| formula | system | method | remark | result |
|---|---|---|---|---|
| silicon–oxygen bond rupture by F⁻ in water for the Si(OH)3–OHf(OH)3 cluster representing hafnium silicate | associative attack at 1 molar etchant, with 3 more water molecules included explicitly | ωB97M-V/SMD//B3LYP-D4 | this method missed its lab check; the metal has fewer neighbors than in many solids, so may react far more easily than its film; the metal may hold too few waters; forms with a further bridge, which can be much lower, were left out | maximum Gibbs energy rise from the reactants or any minimum to a later transition state at 25 °C 63.2 kJ mol⁻¹; base-10 logarithm of the per-bond Eyring rate in s⁻¹ at 25 °C and an etchant concentration of 1 mol L⁻¹ 1.7 |
| aqueous cleavage of the Si-O bond of Si(CH3)2-O in the ring Si(CH3)2O(SiH2O)2 (a cluster model of a low-k organosilicate) by HF | associative attack at 1 molar etchant, with 3 more water molecules included explicitly | LC-ωPBE-D3(BJ)/SMD//B3LYP-D4 | this method missed its lab check | maximum Gibbs energy rise from the reactants or any minimum to a later transition state at 25 °C 92.3 kJ mol⁻¹; base-10 logarithm of the per-bond Eyring rate in s⁻¹ at 25 °C and an etchant concentration of 1 mol L⁻¹ -3.4 |
| aqueous cleavage of the Si-N bond of Si(NH2)2(OH)-NHSiH3 (a cluster model of silicon nitride) by NH2OH (by its O) | associative attack at 1 molar etchant, with 3 more water molecules included explicitly | PBE0-D3(BJ)/SMD//B3LYP-D4 | this method missed its lab check; probably overstates the barrier, as another protonated group would leave first; ωB97M-V's Si-N barriers are far below those from measured etch rates | maximum Gibbs energy rise from the reactants or any minimum to a later transition state at 25 °C 57.0 kJ mol⁻¹; base-10 logarithm of the per-bond Eyring rate in s⁻¹ at 25 °C and an etchant concentration of 1 mol L⁻¹ 2.8 |
| the aqueous cleavage of the Si-O bond of Si(OH)F2-OSiH3 (a cluster model of SiO2) by OH⁻ with N(CH3)4⁺ | 3 further explicit waters, etchant at 1 mol/L, its parts already together, associative path | LC-ωPBE-D3(BJ)/SMD//B3LYP-D4 | this method missed its lab check | maximum Gibbs energy rise from the reactants or any minimum to a later transition state at 25 °C 60.7 kJ mol⁻¹; common logarithm of the transition-state theory (TST) rate per bond per second with 1 molar pre-associated etchant at 25 °C 2.2 |